Computed values

the reaction AlBr2* → AlBr* + Br* on W(110) by harmonic transition-state theory on RPBE//rev-vdW-DF2 (remark: a bond is so stretched that an adsorbate may be little more than its pieces) -> log10 of the forward rate constant in s⁻¹ (200 °C) 12.2, log10 of the forward rate constant in s⁻¹ (300 °C) 12.2, log10 of the forward rate constant in s⁻¹ (400 °C) 12.2
gas-phase reaction Pt(CH3O)Cl(CO)2 + CH3OH → Pt(CH3O)2(CO)2 + HCl by transition-state theory with Eckart tunneling on CCSD(T)//ωB97X-D3(BJ) (remark: the same calculation in ωB97M-V missed its lab check on rates; a lower saddle may exist; its basis overbinds saddles with such heavy atoms, so the barrier is probably too low) -> log10 of the rate constant in cm³ molecule⁻¹ s⁻¹ (100 °C, high-pressure limit) -22.8, log10 of the rate constant in cm³ molecule⁻¹ s⁻¹ (200 °C, high-pressure limit) -21.1, log10 of the rate constant in cm³ molecule⁻¹ s⁻¹ (300 °C, high-pressure limit) -19.9, log10 of the rate constant in cm³ molecule⁻¹ s⁻¹ (400 °C, high-pressure limit) -19.1
SiHCl2 adsorbed on Si-terminated IrSi(011) (axes b < a < c) precovered with 7.6 Si per nm², 1.57 nm² cell by RPBE//rev-vdW-DF2 (remark: the same calculation in rev-vdW-DF2 missed its lab check on clean surfaces; a pose with a barely broken bond is lower; an adsorbed state may be short-lived) -> formation energy (against HCl(g), SiH4(g) and H2(g)) -1.65 eV, change in adsorption energy from the clean surface (positive if weaker) 0.65 eV
indium gallium oxide (amorphous, 1 In per 2 Ga), Ga atom (bonded to 5 O at 1.90 to 2.18 Å) (the higher in coupling of 2 such), quenched structure 4, no defects by r²SCAN with semicore states (remark: such values missed their lab check; a learned potential made the glass) -> quadrupole coupling C_Q of ⁷¹Ga -11.6 MHz
ordered Hf0.5Zr0.5O2 (#7), F atom occupying an O lattice site paired with a La atom occupying a Hf lattice site (FO–LaHf), polar orthorhombic phase, Hf and Zr in alternate (001) planes, charge +1, spin 1/2, on the O site with 1 Hf and 2 Zr at a mean 2.11 Å, about C1 symmetry, nucleus: Zr with 7 O at 2.01 to 2.35 Å, 2.11 Å from the atom with the most spin by DD-PBE0 on HSE06 geometries (remark: a lower, rearranged state exists; the isotropic part lacks core polarization) -> axial ⁹¹Zr hyperfine coupling b (A∥ = a + 2b) 0.86 MHz
(101) surface of α-cristobalite SiO2 with 4.9 Q³ silanols/nm², band of the bend of OH bonded to Si (mixed with the Si-O stretch of OH bonded to Si; the lower in wavenumber of 2 such; one mode per cell) at the reacting site before the step O-HfCl3* + tBuOH → O-HfCl2(OtBu)* + HCl (earlier: HfCl4 binds at O-H and loses Cl as HCl), A_cell = 1.6 nm² by rev-vdW-DF2 (remark: not checked against measurements) -> infrared intensity (per cell, field normal to the surface) 88 km/mol
ordered Mg0.5Zn0.5Se (#115), Er atom occupying a Zn lattice site (ErZn), chemically ordered alloy by DD-RSH-CAM -> distance from the Er atom to its nearest neighbour, Se (charge -1) 2.70 Å, displacement of the Er atom from the lattice site (charge -1) 0.26 Å
pyridine adsorbed on bare 4H-SiC(11-20), coverage 0.93 per nm², intact by r²SCAN+rVV10 (remark: this method missed its lab check) -> adsorption energy (negative if bound) -3.72 eV
tetragonal (P42/nmc) HfO2 with Sn on 6.25% of the cation sites, clamped to the polar phase's (001) plane at 0% biaxial strain, in its own lowest orientation, one quasi-random Hf30Sn2O64 cell by PBEsol (remark: the same calculation in r2SCAN+rVV10 missed its lab check; the tetragonal cell is distorted, and is tetragonal only on average) -> mean static permittivity (at fixed strain) 39.5, static permittivity normal to the film (at fixed strain, with its fourfold axis in the film's plane) 54.9, lowest principal static permittivity (at fixed strain) 18.2, middle principal static permittivity (at fixed strain) 45.3, highest principal static permittivity (at fixed strain) 54.9
NbN (P-6m2), Pt migration by the vacancy mechanism, on N's site, paired with a vacancy of N by RPBE on r²SCAN geometries (remark: not checked against measurements) -> solute-vacancy binding energy (positive if they attract) 0.80 eV
surface reaction Si2H6* → SiH3SiH2* + H* over CoSi(100) (Co/Si termination) at a Me-amd coverage of 3.2 per nm², 1.56 nm² cell, Me-amd: N,N'-dimethylacetamidinate by RPBE//rev-vdW-DF2 (remark: the layer has a lower arrangement that the search missed) -> energy of the transition state relative to the gas-phase reactant 1.16 eV
clean TiN(100), reaction BCl3 → BCl2* + Cl* (dissociative adsorption), lateral cell area of 1.16 nm² by r²SCAN+rVV10 -> B-Cl distance at the transition state (a bond that the reaction breaks) 2.53 Å, lower bound on the transition state's imaginary frequency 127 cm-1
As on Ga's site near the interface of Al2O3 on cation-terminated In0.5Ga0.5As(001), 9.3 Å into the In0.5Ga0.5As from interface 2, the lower cation-terminated (001) face of In0.5Ga0.5As against Al2O3, at a site bonded to 4 As, Fermi level at the VBM of In0.5Ga0.5As, against grey As and α-Ga by r²SCAN (remark: one site in one model; not checked against measurements) -> formation energy (charge +2) 2.07 eV, formation energy (charge +1) 1.95 eV, formation energy (charge 0) 2.17 eV
Si vacancy with added 3 H near the interface of pseudomorphic Si0.5Ge0.5 on Si(001), in the silicon, 3.4 Å away from interface 1 by HSE06 (remark: one site in one model; not checked against measurements) -> passivation reaction energy (negative if exothermic) exchanging atoms with H2 molecules (Fermi level at mid-gap of Si0.5Ge0.5) -2.05 eV
amorphous In-Ga-Zn oxide (In:Ga:Zn = 3:1:1), Zn atom (bonded to 4 O; 3.77 Å from the defect) at an O vacancy holding two H (charge +2; as one H on metal and a hydroxyl; the missing O was bonded to 1 In and 2 Ga; nearest metals Ga at 1.9 Å, Ga at 2.2 Å, In at 2.8 Å, In at 3.4 Å and In at 3.5 Å) by HSE06 on r²SCAN geometries (remark: such values missed their lab check; a learned potential made the glass) -> quadrupole coupling C_Q of ⁶⁷Zn -21.0 MHz
the reaction MoOCl4* → MoOCl3* + Cl* on Mo(321) precovered with 7.2 Cl per nm², 1.11 nm² cell by harmonic transition-state theory on optB88-vdW//rev-vdW-DF2 (remark: the same calculation in rev-vdW-DF2 missed its lab check on clean surfaces' barriers; an adsorbed state may be short-lived; it may split as it lands; the saddle has no imaginary mode on a rigid slab; the layer rearranges into a higher form than its reference, and a lower one may exist; may be too fast, as any rise to the separated fragments isn't counted) -> log10 of the forward rate constant in s⁻¹ (200 °C) 11.9, log10 of the forward rate constant in s⁻¹ (300 °C) 12.1, log10 of the forward rate constant in s⁻¹ (400 °C) 12.3
diamond-cubic Ge (Fd-3m), Ga on Ge's site next to N on Ge's site, in its lowest form at each charge by HSE06 -> lowest principal value of the elastic dipole (positive if it expands the crystal) (charge -1, Fermi level at the valence band top) -11.7 eV, middle principal value of the elastic dipole (positive if it expands the crystal) (charge -1, Fermi level at the valence band top) -9.3 eV, highest principal value of the elastic dipole (positive if it expands the crystal) (charge -1, Fermi level at the valence band top) -9.3 eV
amorphous In-Ga-Zn-O (In:Ga:Zn = 2:1:2), O atom (bonded to 2 In, 1 Ga and 1 Zn; 3.61 Å from the defect) at interstitial H (charge -1; as a hydroxyl; nearest metals Zn at 2.3 Å, Zn at 2.4 Å, In at 2.4 Å, Zn at 2.5 Å and Ga at 3.3 Å) by r²SCAN (remark: not checked against measurements; a learned potential made the glass; it may ionize in a larger cell; metals trap two of the electrons, and in HSE06 such forms are almost never as stable as charge +1; without the cell's charged background, about 0.2 eV higher per unit of positive charge; with the core hole its sign may differ) -> initial-state O 1s binding-energy shift (relative to its element's mean in the defect-free film) 0.66 eV, initial-state O 1s binding-energy shift (relative to the same atom without the defect) -0.01 eV
AlN, B atom occupying an Al lattice site paired with a Si atom occupying an Al lattice site (BAl–SiAl), charge 0, spin 1/2, about C1 symmetry, nucleus: Al with 4 N at 1.88 to 1.95 Å, 3.21 Å from the atom with the most spin by DD-PBE0 on HSE06 geometries -> quadrupole coupling eQVzz/h of ²⁷Al -4.27 MHz, net spin on the atom (in its Voronoi cell) 0.022 electrons
interstitial O near the interface of amorphous Al2O3 on amorphous InGaZn4O7, 5.1 Å into the amorphous Al2O3 from interface 1, bonded to 3 Al at charge 0, bonded to 3 Al at charge -2 by HSE06 (remark: one site in one model; the defect moves or rebonds away from this site) -> net spin moment (charge state 0) 0.00 μB, length of the O atom's shortest bond, to Al (charge state 0) 1.747 Å, intrinsic atomic orbital (IAO) charge of the O atom (charge state 0) -0.89 e
tellurium-doped GaAlAs2 (P-4m2) containing 6.8×10²⁰ cm⁻³ of substitutional Te_As (3.12% of that sublattice), ordered alloy supercell, periodic charge-neutral doping, pristine r2SCAN lattice constants, SOC not included by r²SCAN (remark: not checked against measurements; the sampled k-points may miss some valleys) -> Fermi level above the conduction band edge 0.420 eV
gas-phase reaction GaF3 + CH3CH2OH → Ga(CH3CH2O)F2 + HF by ωB97X-D3(BJ) -> Ga-O distance (new bond in the first product) 1.75 Å, Ga-O Mayer bond order (new bond in the first product) 1.17, Hirshfeld charge on the Ga in the first product 0.76 e, H-F distance (new bond in the second product) 0.93 Å, H-F Mayer bond order (new bond in the second product) 0.97
reaction 1/2 Co2(CO)8(g) + 4 H2O2(g) → Co(s) + 4 CO2(g) + 4 H2O(g) by r²SCAN+rVV10//rev-vdW-DF2 (remark: this method missed its lab check, putting depositions too far uphill) -> electronic reaction energy -14.31 eV, reaction free energy with each gas at 1 bar (200 °C) -16.36 eV, reaction free energy with each gas at 1 bar (300 °C) -16.78 eV, reaction free energy with each gas at 1 bar (400 °C) -17.18 eV
rutile GeO2, N atom occupying an O lattice site paired with a Si atom occupying a Ge lattice site (NO–SiGe), charge 0, spin 1/2, about C2v symmetry, nucleus: O with 3 Ge at 1.89 to 1.90 Å, 2.51 Å from the atom with the most spin by r²SCAN on HSE06 geometries -> quadrupole coupling eQVzz/h of ¹⁷O 7.48 MHz, net spin on the atom (in its Voronoi cell) 0.001 electrons